DFT (LDA) predicts that Ge2HfTiO6 in Fm-3m has a CBM effective mass of 0.27 mₑ. DFT-PBEsol gives α-Si$_3$N$_4$ (-1% biaxial strain in the (11-20) plane) a CBM effective mass of 0.68 mₑ. In experiments on Si3N4 (amorphous), the electron mass is 0.5 m_e (film, approximate value). DFT-r2SCAN gives ScAsO4 in I-4 a CBM effective mass of 0.85 mₑ. DFT-PBEsol gives HoCs$_3$Br$_6$ in Fm-3m (at 1.5 GPa) (remark: doubtful) a CBM effective mass of 7.21 mₑ. DFT (LDA) gives Ga$_2$BAl$_3$N$_6$ in P31m (+1% biaxial strain in the (0001) plane) a CBM effective mass of 0.30 mₑ. DFT-PBE gives Y$_4$S$_5$O in Cm a CBM effective mass of 0.58 mₑ. DFT (LDA) predicts that GeSSe in I2$_1$2$_1$2$_1$ (remark: doubtful: it relaxed to a cell whose proportions differ from the given one's by over 8%) has a CBM effective mass of 0.41 mₑ. WC predicts that Zn$_2$SnMgO$_4$ in P-42m (at 8 GPa) has a CBM effective mass of 0.39 mₑ.